Crystal, Symmetry, System, Theory, Magnetic moment [μ_B/atom]
BaMnPtO6, "P312, no. 149", "(11-20) facet, d_slab = 10.2 Å", r2SCAN+rVV10, 0.11